Task: estimate the r2SCAN+rVV10 result for wurtzite Al<sub>0.75</sub>Sc<sub>0.25</sub>N alloyed with Ga at 16.7% of the cation sites ((0001) film, in-plane biaxial strain -1%, a single quasi-random Al<sub>28</sub>Sc<sub>12</sub>Ga<sub>8</sub>N<sub>48</sub> configuration).
Answer: mean Bader charge of Al 2.50 e, mean Bader charge of Ga 1.65 e, mean Bader charge of Sc 1.88 e and mean Bader charge of N -2.20 e

Task: estimate the DFT (r2SCAN) result for interstitial Ag in monoclinic HfO2 (space group P21/c) (net spin 0 μB at charge +3 and 1 μB at charge +2) (remark: this method missed its lab check).
Answer: transition level above valence band (+3/+2) 0.53 eV and transition level below conduction band (+3/+2) 4.05 eV

Task: estimate the DFT (r2SCAN) result for the Mo(110)–Ir(111) contact (bcc Mo, fcc Ir) (bottom-up sequence, lattice matching 11:12 (surface cells), largest strain 1.8%, in-plane rotation of close-packed rows 13° per successive crystal) (remark: this method missed its lab check; an idealized interface).
Answer: work of adhesion (between the lower Mo and the upper Ir) 5.17 J/m²

Q: What does rev-vdW-DF2 give for the sublimation Al2(StBu)6(s) → Al2(StBu)6(g) (molecular crystal, space group P-1, 1 formula unit per primitive cell, an ordered model of a disordered crystal) (remark: this method missed its lab check on differences between like compounds; this functional's sublimation energies depend on the pseudopotentials)?
A: The static sublimation energy (no vibrations) is 182.9 kJ/mol, the sublimation enthalpy at 298 K (estimated as the static energy minus 2RT) is 178.0 kJ/mol, the energy to separate the crystal into unrelaxed molecules is 195.8 kJ/mol and the energy change of a free molecule on relaxing from its shape in the crystal is -12.8 kJ/mol.

Task: estimate the PBE0-D3(BJ)/SMD//B3LYP-D4 result for Si–Si bond rupture in aqueous medium with H<sub>3</sub>PO<sub>4</sub> as the etching species (silicon represented by the cluster Si(OH)<sub>3</sub>–SiH<sub>3</sub>) (with 3 extra explicit water molecules and 1 M etchant, via an associative route) (remark: this method missed its lab check; the change with temperature is unreliable).
Answer: log10 of the Eyring rate per bond in s⁻¹ (80 °C, 1 mol/L of etchant) -2.8 and log10 of the Eyring rate per bond in s⁻¹ (160 °C, 1 mol/L of etchant) -1.9

Task: estimate the r2SCAN+rVV10 result for the reaction SiH3(NSi2H6) → SiH3* + NSi2H6* (opening one of the surface's Si-Si bonds) on dimerized Si(100)-(2×1) surface saturated with one H atom per dimer atom (1.18 nm² periodic slab model) (remark: not checked against measurements).
Answer: reaction energy (from the separated reactants to the adsorbed products) -0.06 eV

Task: estimate the hybrid DFT (HSE06) result for the Fe interstitial (Fe<sub>i</sub>) in alpha-Al<sub>2</sub>O<sub>3</sub> (space group R-3c) (charge 0, spin 1, about S6 symmetry, nucleus: Al with 6 O at 1.85 to 1.98 Å, 2.79 Å from the atom with the most spin, mean of 6 alike).
Answer: quadrupole coupling eQVzz/h of ²⁷Al 1.84 MHz, field-gradient asymmetry η 0.79, net spin on the atom (in its Voronoi cell) -0.003 electrons, net p spin on the atom (in its PAW sphere) -0.001 electrons and net d spin on the atom (in its PAW sphere) -0.001 electrons

Q: What does B3LYP-D4/C-PCM give for the third transition state in the aqueous cleavage of the Ge-O bond of GeCl3-OGeH3 (a cluster model of GeO2) by OH⁻ (3 further explicit waters, etchant at 1 mol/L, associative path; at this point: 2 H transfers)?
A: The Ge-O distance (bond to the leaving group) is 1.881 Å and the magnitude of the imaginary frequency is 416 cm-1.

Q: What does LAK + Boltzmann transport with a constant mean free path give for Au2HfAl (space group Fm-3m) (r2SCAN structure) (remark: not checked against measurements; the lattice has imaginary phonons at 295 K in one or more functionals)?
A: The transverse orbital magnetoresistance Δρ/ρ (averaged over three axes, with field times mean free path at 100 T nm) is 0.48 %, the transverse orbital magnetoresistance Δρ/ρ (averaged over three axes, with field times mean free path at 1000 T nm) is 7.2 %, the longitudinal orbital magnetoresistance Δρ/ρ (averaged over three axes, with field times mean free path at 100 T nm) is 0.30 % and the longitudinal orbital magnetoresistance Δρ/ρ (averaged over three axes, with field times mean free path at 1000 T nm) is 5.6 %.

Q: What does ωB97M-V//PBE0-D3(BJ) give for the gas-phase reaction Pt(acac)2 → Pt(acac) + acac (acac: acetylacetonato) (remark: not checked against measurements)?
A: The bond dissociation enthalpy at 298 K is 451.5 kJ/mol, the Gibbs energy of reaction at 298 K and 1 bar is 379 kJ/mol, the Gibbs energy of reaction at 500 K and 1 bar is 328 kJ/mol and the Gibbs energy of reaction at 700 K and 1 bar is 278 kJ/mol.

Task: estimate the rev-vdW-DF2 result for CHNH2 adsorbed on Si-terminated CoSi2(111).
Answer: net Bader charge on the adsorbate -0.93 e, work function change on adsorption (one adsorbate per 1.12 nm²) -0.85 eV and highest harmonic wavenumber of the adsorbate 3373 cm-1

Q: What does r2SCAN+rVV10 give for wurtzite Al<sub>0.67</sub>Sc<sub>0.33</sub>N(0001) sandwiched between short-circuited Hf(0001) electrodes (single-domain film 8 cation planes thick, less abundant cation ordered in zigzag chains, hexagonal close-packed hafnium strained to match the film) (remark: not checked against measurements; an interface reacted)?
A: The out-of-plane strain in the film's middle (relative to the bulk at the same in-plane lattice) is 0.3 %.

Task: estimate the PBE0-D3(BJ) result for the gas-phase reaction Ti(MeCp)(OiPr)3 → Ti(MeCp)(OH)(OiPr)2 + propene (remark: not checked against measurements).
Answer: activation enthalpy at 298 K (one step) 243.6 kJ/mol and activation entropy at 298 K and 1 bar (one step) -4 J/(mol K)

Q: What does r2SCAN with semicore states give for an O atom (bonded to 1 In, 1 Ga and 1 Zn at 1.83 to 2.18 Å) in a-In–Ga–Zn–O with cation ratio In:Ga:Zn = 2:2:1 (quenched sample no. 1, free of defects) (remark: such values missed their lab check; a learned potential made the glass)?
A: The quadrupole coupling C_Q of ¹⁷O is -4.64 MHz.

Q: What does transition-state theory on r2SCAN+rVV10 give for the reaction O-H* + HfCl4 → O-HfCl3* + HCl (first ligand exchange) on amorphous InGaZnO4 with 6.9 OH per nm² (1.16 nm² cell) (remark: this method missed its lab check on barriers; a more strongly bound state lies off this path; one patch of a glass that a learned potential made; the products lie above the transition state)?
A: The log10 of the rate constant of crossing the barrier in s⁻¹ (from the adsorbed state, 100 °C) is -0.7, the log10 of the rate constant of crossing the barrier in s⁻¹ (from the adsorbed state, 200 °C) is 2.1, the log10 of the rate constant of crossing the barrier in s⁻¹ (from the adsorbed state, 300 °C) is 4.0 and the log10 of the rate constant of crossing the barrier in s⁻¹ (from the adsorbed state, 400 °C) is 5.3.

Q: What does ωB97M-V without VV10//ωB97X-D3(BJ) give for gaseous AlH(AsH3) (name: (arsine)hydridoaluminium) (remark: not checked against measurements)?
A: The mean static electronic polarizability is 12.9 Å³.

Q: What does r2SCAN+rVV10 give for the reaction Si-N + H2O → Si-OH + H-N of one molecule with one Si-N bond in amorphous Si4O5N2 (at one 1.73 Å bond picked as typical, with the attacked Si bonded to 2 O and 2 N, and the leaving N to 3 Si at angles of 131° and 131° to the bond) (remark: not checked against measurements; a learned potential made the glass)?
A: The energy of the molecule beside the bond before it reacts (relative to the free gas and the empty glass) is -0.70 eV.

Q: What does PBE0-D3(BJ)//ωB97X-D3(BJ) give for Br⁺ fragment ion production via e⁻ + NbO<sub>2</sub>Br → NbO<sub>2</sub> + Br⁺ + 2e⁻ in the gas phase (remark: not checked against measurements)?
A: The thermochemical threshold energy at 0 K is 15.80 eV.

Task: estimate the rev-vdW-DF2//r2SCAN+rVV10 result for the reaction AlMe3 → AlMe2* + Me* (AlMe3 = trimethylaluminium) at a full inhibitor layer of (dimethylamino)trimethylsilane (bound by SiMe3(NMe2) → SiC5H14N* + ½ H2; 1.9 per nm²), less one molecule per cell, on bare Ru(0001) surface (1.57 nm² periodic slab model) (remark: not checked against measurements).
Answer: reaction energy (from the separated reactants to the adsorbed products) -1.90 eV

Task: estimate the HSE06 on r2SCAN geometries result for an H atom (neighbours Zn at 1.85 Å (which has 4 O); nearest O at 2.33 and 2.50 Å) with the most spin in its sphere at interstitial H (charge 0; as H on metal; nearest metals Zn at 1.9 Å, Zn at 2.5 Å, Ga at 2.5 Å, Zn at 2.7 Å and Ga at 3.0 Å) in a-In–Ga–Zn–O with cation ratio In:Ga:Zn = 1:3:2 (remark: a learned potential made the glass; the structure isn't a minimum in HSE06; this form is never the stable one in HSE06).
Answer: net s spin on the atom (in its PAW sphere) 0.300 electrons

Task: estimate the LAK on r2SCAN geometries result for a Ga atom (neighbours O at 1.82, 1.83 and 1.93 Å; nearest metal Ga at 2.90 Å; 2.63 Å from the defect) with the most spin in its sphere at interstitial H (charge 0; as a hydroxyl; nearest metals Ga at 2.4 Å, Ga at 2.6 Å, Ga at 2.6 Å, Ga at 3.2 Å and Ga at 3.2 Å) in Ga<sub>2</sub>O<sub>3</sub> in the amorphous phase (remark: a learned potential made the glass; this form is never the stable one in HSE06).
Answer: net s spin on the atom (in its PAW sphere) 0.125 electrons, net p spin on the atom (in its PAW sphere) 0.107 electrons and net d spin on the atom (in its PAW sphere) 0.008 electrons

Task: estimate the HSE06-D3(BJ)//r2SCAN+rVV10 result for the reaction Zr* + 4 F* + 4 SiCl4(g) → Zr vacancy + ZrCl4(g) + 4 SiFCl3(g) at a top Zr atom (originally bonded to 6 F) on glassy ZrF<sub>4</sub> (in-plane supercell area: 1.39 nm2) (remark: r2SCAN+rVV10 missed its lab check on which materials etch; one site of one small amorphous model).
Answer: overall reaction energy per atom removed 1.55 eV

Task: estimate the r2SCAN+rVV10 result for Pca21-phase HfO<sub>2</sub> doped with 12.5% Al and 6.25% Ti (cation-site basis) and containing 3.12% compensating O vacancies (O-site basis) (fully relaxed, one Hf<sub>26</sub>Al<sub>4</sub>Ti<sub>2</sub>O<sub>62</sub> special quasirandom structure (SQS), single-domain, x_1 along the long axis and x_3 along P, with P referenced to fluorite) (remark: not checked against measurements; the polar phase is strongly distorted).
Answer: elastic constant C11 265 GPa, elastic constant C22 378 GPa, elastic constant C33 359 GPa, elastic constant C23 124 GPa, elastic constant C13 65 GPa and elastic constant C12 119 GPa

Q: What does rev-vdW-DF2 give for C<sub>2</sub>H<sub>5</sub>* → CH<sub>3</sub>* + CH<sub>2</sub>* on Rh(111) (remark: this method missed its lab check)?
A: The activation barrier from the adsorbed reactant is 0.98 eV.